Calculated properties

Task: estimate the r2SCAN on HSE06 geometries result for the Y–H complex (Y$_{Zr}$–H$_{i}$) in hafnium zirconate (HfZrO$_{4}$) [Pc, no. 7] (polar orthorhombic phase, Hf and Zr in alternate (001) planes, charge -1, spin 1/2, about C1 symmetry, nucleus: O with 1 H at 1.01 Å, 2 Hf at 2.11 to 2.25 Å and 1 Y at 2.36 Å, 3.32 Å from the atom with the most spin) (remark: this charge is never the stable one; in a test radical the isotropic part was over 25% off the all-electron value).
Answer: Fermi contact hyperfine coupling a$_{iso}$ of ¹⁷O -88.9 MHz and anisotropic part b of the ¹⁷O hyperfine interaction (A∥ = a$_{iso}$ + 2b) -11.5 MHz

Task: estimate the PBEsol on HSE06 geometries result for the Sc–Zr complex (Sc$_{Hf}$–Zr$_{Hf}$) in monoclinic hafnium dioxide [P2$_{1}$/c, no. 14] (charge +1, spin 1, about C1 symmetry, nucleus: O with 1 Zr at 2.04 Å, 1 Hf at 2.07 Å and 1 Sc at 2.16 Å, 2.56 Å from the atom with the most spin).
Answer: Fermi contact hyperfine coupling a$_{iso}$ of ¹⁷O -5.47 MHz, anisotropic part b of the ¹⁷O hyperfine interaction (A∥ = a$_{iso}$ + 2b) -11.3 MHz, oxygen-17 quadrupole coupling constant (QCC) -2.64 MHz and local spin population from Voronoi analysis 0.151 electrons

Q: What does PBEsol on HSE06 geometries give for the F–Hf complex (F$_{O}$–Hf$_{Zr}$) in monoclinic zirconium oxide [P2$_{1}$/c, no. 14] (charge 0, spin 1/2, on the O site with 3 Zr at a mean 2.09 Å, about C1 symmetry, nucleus: O with 4 Zr at 2.14 to 2.28 Å, 2.21 Å from the atom with the most spin)?
A: The Fermi contact hyperfine coupling a$_{iso}$ of ¹⁷O is 2.04 MHz, the anisotropic part b of the ¹⁷O hyperfine interaction (A∥ = a$_{iso}$ + 2b) is -4.94 MHz, the oxygen-17 quadrupole coupling constant (QCC) is -0.50 MHz and the local spin population from Voronoi analysis is 0.060 electrons.

Q: What does r2SCAN on HSE06 geometries give for C on O's site next to F on O's site in α-Al2O3 [R-3c] (charge 0, spin 1/2, about C1 symmetry, nucleus: O with 4 Al at 1.88 to 1.98 Å, 2.66 Å from the atom with the most spin) (remark: in a test radical the isotropic part was over 25% off the all-electron value)?
A: The Fermi contact hyperfine coupling a$_{iso}$ of ¹⁷O is -36.9 MHz and the anisotropic part b of the ¹⁷O hyperfine interaction (A∥ = a$_{iso}$ + 2b) is -6.82 MHz.

Task: estimate the hybrid DFT (HSE06) result for the N–Si complex (N$_{O}$–Si$_{Y}$) in cubic yttrium(III) oxide (charge +3, spin 1/2, on the Y site with 6 O at a mean 2.28 Å, about C1 symmetry, nucleus: O with 4 Y at 2.22 to 2.35 Å, 3.12 Å from the atom with the most spin).
Answer: Fermi contact hyperfine coupling a$_{iso}$ of ¹⁷O -1.60 MHz, anisotropic part b of the ¹⁷O hyperfine interaction (A∥ = a$_{iso}$ + 2b) -1.30 MHz, oxygen-17 quadrupole coupling constant (QCC) 0.64 MHz, quadrupolar asymmetry parameter η$_{Q}$ 0.66, local spin population from Voronoi analysis 0.006 electrons and site-projected net spin of p character (PAW sphere) 0.005 electrons

Q: What does hybrid DFT (HSE06) give for the Y–Y complex (Y$_{Hf}$–Y$_{Hf}$) in hafnon (hafnium orthosilicate) (charge 0, spin 1, about C2h symmetry, nucleus: O with 1 Si at 1.61 Å, 1 Y at 2.20 Å and 1 Hf at 2.23 Å, 2.91 Å from the atom with the most spin, mean of 4 alike)?
A: The Fermi contact hyperfine coupling a$_{iso}$ of ¹⁷O is -2.87 MHz, the anisotropic part b of the ¹⁷O hyperfine interaction (A∥ = a$_{iso}$ + 2b) is -3.04 MHz, the local spin population from Voronoi analysis is 0.035 electrons, the integrated s spin density inside the atomic PAW sphere is 0.001 electrons and the site-projected net spin of p character (PAW sphere) is 0.033 electrons.

Task: estimate the DD-PBE0 on HSE06 geometries result for Re substituting for Zn (Re$_{Zn}$) in wurtzite zinc(II) oxide [P6$_{3}$mc, no. 186] (charge +2, spin 3/2, about Cs symmetry, nucleus: O with 1 Re at 1.92 Å and 3 Zn at 2.03 to 2.15 Å, 1.92 Å from the atom with the most spin).
Answer: Fermi contact hyperfine coupling a$_{iso}$ of ¹⁷O -3.15 MHz, anisotropic part b of the ¹⁷O hyperfine interaction (A∥ = a$_{iso}$ + 2b) -4.03 MHz, oxygen-17 quadrupole coupling constant (QCC) 2.66 MHz and local spin population from Voronoi analysis 0.124 electrons

Q: What does r2SCAN on HSE06 geometries give for the Mg–Mg complex (Mg$_{Ga}$–Mg$_{Ga}$) in beta-gallia (charge +1, spin 3/2, on the Ga site with 6 O at a mean 2.00 Å and the Ga site with 6 O at a mean 2.00 Å, about C1 symmetry, nucleus: O with 2 Ga at 1.91 to 2.10 Å and 1 Mg at 2.14 Å, 3.15 Å from the atom with the most spin) (remark: in a test radical the isotropic part was over 25% off the all-electron value)?
A: The Fermi contact hyperfine coupling a$_{iso}$ of ¹⁷O is -31.3 MHz and the anisotropic part b of the ¹⁷O hyperfine interaction (A∥ = a$_{iso}$ + 2b) is -37.8 MHz.